## BaGeOsO$_{6}$ (P312, no. 149), point defect Ge$_\text{i}^{×}$, 27-atom cell, from the pure elements
r²SCAN results
defect formation energy: -0.95 eV